First-principles data

Compound	Symmetry	Method	Plasma frequency [eV]	Rms Fermi velocity [×10⁵ m/s]	Resistivity times mean free path [×10⁻¹⁶ Ω m²]	Lowest plasma frequency [eV]	Highest plasma frequency [eV]	Resistivity times mean free path along best axis [×10⁻¹⁶ Ω m²]
Mg4Zr intermetallic	I4/mmm	DFT (r2SCAN)	4.73	6.26	14.6	3.23	5.32	11.8
copper indium sulfide (Cu3InS4)	Pmn21	DFT (r2SCAN)	2.82	3.18	20.7	2.24	3.49	13.5
strontium nickel gallium germanide (Sr2Ni3GaGe4)	P-4m2	DFT (r2SCAN)	4.57	5.91	14.3	3.32	5.08	11.7
strontium scandium ruthenium oxide (SrScRuO6)	P312	DFT (r2SCAN)	0.37	0.59	235	0.31	0.46	161